First-principles data

LAK on r²SCAN geometries predicts that an O atom (bonded to 1 In, 1 Ga and 1 Zn; 2.99 Å from the defect) at interstitial H (charge -1; as a hydroxyl; nearest metals Zn at 2.5 Å, Zn at 2.6 Å, Zn at 2.6 Å, In at 2.9 Å and In at 2.9 Å) in In-Ga-Zn oxide (amorphous, 5:1:3 metal atomic ratio) (remark: such values missed their lab check; a learned potential made the glass; metals trap two of the electrons, and in HSE06 such forms are almost never as stable as charge +1; includes a lasting rearrangement of the glass) has a quadrupole coupling C_Q of ¹⁷O of 4.27 MHz.

r²SCAN ΔSCF on r²SCAN+rVV10 geometries gives a C atom (bonded to 2 H, C and Cu) of gaseous (hexafluoroacetylacetonato)(vinyltrimethylsilane)copper (Cu(hfac)(vtms)) (isolated, in vacuum) (remark: its lab check passed, but lacked some of these elements) a core-level C 1s binding energy (from the vacuum level, calibrated to one measured line) of 290.66 eV, a core-level C 1s binding-energy shift (relative to C bonded to 4 H in gaseous CH4) of -0.18 eV, an initial-state part of the C 1s shift (relative to C bonded to 4 H in gaseous CH4) of 1.47 eV and a final-state (screening) part of the C 1s shift (relative to C bonded to 4 H in gaseous CH4) of -1.65 eV.

ωB97M-V/SMD//B3LYP-D4 gives the first transition state in the aqueous cleavage of the Ge-O bond of GeH2(SiH3)-OH (a cluster model of SiGe) by HCl (3 further explicit waters, etchant at 1 mol/L, its parts already together, associative path; at this point: Ge-Cl forms and 2 H transfers) a Ge-O Wiberg bond order (bond to the leaving group) of 0.61, an intrinsic atomic orbital charge on the central Ge of 0.60 e, an intrinsic atomic orbital charge on the leaving O of -0.85 e and a Ge-Cl Wiberg bond order (forming bond) of 0.14.

DFT (PBEsol) predicts that Mg ad-cluster of 6 atoms on Si(111) with full H termination, one H to each top Si atom (lowest-energy isomer identified, without surface reaction) (remark: the same calculation in r2SCAN+rVV10 missed its lab check; a larger cell may hold a lower, longer shape) has a binding energy per atom against isolated adatoms (positive if bound) of 0.51 eV, an energy per atom relative to the bulk metal of 1.08 eV, a binding energy per atom against free atoms (positive if bound) of 0.63 eV and an energy to split into adsorbed clusters of 3 and 3 atoms of 1.06 eV.

HSE06 on r²SCAN geometries gives an O atom (bonded to 4 Zn; 2.92 Å from the defect) at interstitial H (charge +1; as a hydroxyl; nearest metals Zn at 2.5 Å, In at 2.6 Å, In at 2.6 Å, Zn at 2.6 Å and Zn at 2.9 Å) in a-In-Zn-O (cation ratio In:Zn = 1:1) (remark: such values missed their lab check; a learned potential made the glass; includes a lasting rearrangement of the glass) a quadrupole coupling C_Q of ¹⁷O of -1.33 MHz.

HSE06 on r²SCAN geometries gives an O atom (bonded to 1 In, 2 Ga and 1 Zn; 3.17 Å from the defect) at an O vacancy holding one H (charge -1; as H on metal; the missing O was bonded to 2 In and 1 Ga; nearest metals Ga at 1.5 Å, In at 1.8 Å, In at 2.3 Å, Zn at 3.1 Å and Zn at 3.2 Å) in amorphous InGaZnO4 generated with a cooling rate of 3 K/ps (remark: such values missed their lab check; a learned potential made the glass; it may ionize in a larger cell; metals trap two of the electrons, and in HSE06 such forms are almost never as stable as charge +1) a quadrupole coupling C_Q of ¹⁷O of 1.67 MHz.

r²SCAN ΔSCF on r²SCAN+rVV10 geometries gives a surface Si atom (bonded to 3 O, and to F of the adsorbate; 1.6 Å below the adsorbate-free surface's top heavy atom) beside reacted NF3 (split into CH3F2N (with CH3 from the slab, with no bond to the surface) and F (on Si)) on amorphous SiO2 with 4.1 Si-CH3 per nm² (coverage 0.69 per nm²) (remark: its lab check passed, but had no case like this; one small patch, and a learned potential made the glass; other products may be lower) a core-level Si 2p3/2 binding energy (from the vacuum level of the adsorbate-free surface, calibrated to one measured line) of 108.54 eV, a core-level Si 2p3/2 binding-energy shift (relative to the substrate's own line) of 0.46 eV, an initial-state part of the Si 2p3/2 shift (relative to the substrate's own line) of 0.19 eV and a final-state (screening) part of the Si 2p3/2 shift (relative to the substrate's own line) of 0.27 eV.

r²SCAN on HSE06 geometries gives a pair made of an O interstitial and N substituting for C (O_{i}–N_{C}) in 4H-silicon carbide (4H polytype, charge 0, spin 1/2, on the quasi-cubic site of C, about Cs symmetry, nucleus: O with 1 C at 1.41 Å and 2 Si at 1.62 to 2.07 Å, part of the defect, 1.62 Å from the atom with the most spin) (remark: this charge is never the stable one; in a test radical the isotropic part was over 25% off the all-electron value) an isotropic ¹⁷O hyperfine coupling a of -14.8 MHz and an axial ¹⁷O hyperfine coupling b (A∥ = a + 2b) of -0.29 MHz.